First-principles data

wurtzite AlN (P6_3mc, #186), substitutional Hf impurity at the Al site complexed with a native N interstitial, charge +1, spin 1/2, about C1 symmetry, nucleus: Al with 4 N at 1.86 to 1.93 Å, 2.35 Å from the atom with the most spin by HSE06 => quadrupole coupling constant C_Q(²⁷Al) 12.7 MHz, η 0.34, Voronoi spin population of the atom 0.019 electrons, spin-up minus spin-down s occupation in the atom's PAW sphere 0.002 electrons, p contribution to the site's PAW-sphere spin magnetisation 0.005 electrons, atomic d spin population ρ_d (PAW sphere) 0.010 electrons